First-principles data

compound; symmetry; system; method; remark; result
CuRb₅O₂Te; P4/mmm; -; r2SCAN; -; V/N 32.9 Å3/atom
Ga₂Al₂N₃As; P3m1; -; OFR2; -; V/N 13.4 Å3/atom
MoP₂; C2/m; under uniaxial strain of +2.4% in the [001] direction; LDA; -; "density of states N(E) averaged over approximately EF ± 0.2 eV 0.213 states/eV per atom; strain energy 8.119 meV/atom; σ (uniaxial, tension positive) 7.681 GPa"
LiNa₂PSe₄; I4̄; -; HSE06; -; theoretical band-gap energy 2.47 eV
Au₈Pd; I4/mmm; -; r2SCAN; -; formation energy per atom -0.05 eV per atom
Tl2Se5; C2/m; -; r2SCAN; -; formation energy per atom -0.20 eV per atom
ordered Si₀.₅Sn₀.₅; P3m1; -; BEEF-vdW; -; V/N 28.2 Å3/atom
PdPt₂Fe₈Mn; Amm2; [001]–[010] shear strain: +4.5%; HSE06; "not the ground state; doubtful: the cells may differ in a second way, such as a distortion that only some of them made, so their differences needn't come from the stated change"; density of states N(E) averaged over approximately EF ± 0.4 eV 0.352 states/eV per atom
Mo₆AlNb; P4/mmm; -; PBEsol; -; density of states N(E) averaged over approximately EF ± 0.2 eV 0.848 states/eV per atom
HgSn₂Pb₂S₅; Cm; +1.5% (001) biaxial strain, out-of-plane dimension fixed; HSE06; -; theoretical band-gap energy 1.04 eV
In₃AgNiRh; Amm2; +1% (001) biaxial strain; BEEF-vdW; doubtful; strain energy 1.573 meV/atom
LaMg₄Ba₃; P4/mmm; -; r2SCAN; -; "lattice constant a 4.231 Å; c-axis length 17.34 Å; ρ 3.467 g/cm^3; mean NN distance 3.650 Å"